[r²SCAN] Zn2HgCdSe4 in Cm, -1% uniaxial strain along [100]: atomic volume = 25.7 A^3/atom
[r²SCAN] cubic SrF2 in Fm-3m, started as Pnma: longitudinal wave velocity of the polycrystalline aggregate = 5.364 km/s, polycrystalline transverse sound velocity = 2.890 km/s, elastic-constant Debye temperature TD = 379.4 K [experiment: longitudinal speed of sound 5.228 km/s (260 K, Hill average of single-crystal elastic constants), transverse speed of sound 2.84 km/s (fluorite, polycrystal), Debye temperature 380 K]
[r²SCAN] AlCoRuHf in F-43m: heat of formation = -0.72 eV/atom
[PBEsol] MgAu2Sr2O2Se2 in I4/mmm: bulk modulus B = 81 GPa
[HSE12s] Ga2InRu6Nb3 in Immm: mixing energy relative to NbRu2Ga and NbRu2In in the Fm-3m structure = 9.441 meV atom⁻¹
[HSE06] alpha-silver gallium oxide, +6.75% shear strain between [1-100] and [11-20]: computed direct band gap = 3.381 eV [experiment: unstrained AgGaO2 (β, cristobalite structure, Pna21): band gap 2.18 eV]
[PBEsol] AlLuY2O6 in R-3, +2% biaxial strain in the (10-10) plane: computed direct band gap = 4.183 eV
[WC] Ga2BNAs2 in Cm: density of electronic states g(E) within roughly 0.4 eV on either side of the Fermi level = 0.096 states/eV per atom
[HSE06] TaNS in C2/m (remark: without LO-TO splitting): highest-frequency Γ mode without LO–TO splitting = 882 cm⁻¹
[PET-OMat-S (machine-learned potential)] Sn2Ru in I4/mcm, +0.8% biaxial strain in the (100) plane (remark: without LO-TO splitting): highest-frequency Γ mode without LO–TO splitting = 209 cm⁻¹
[HSE06] LaTaGe in P4/nmm: lowest q = 0 optical phonon frequency ν_opt (minus sign if imaginary) = 85.25 cm⁻¹
[OFR2] PtPdNi2Si2 in P4mm, -0.8% uniaxial strain along [001]: density of electronic states g(E) within roughly 0.2 eV on either side of the Fermi level = 0.149 states/eV per atom, strain energy Es = 0.624 meV atom⁻¹, uniaxial tensile stress (negative in compression) = -2.160 GPa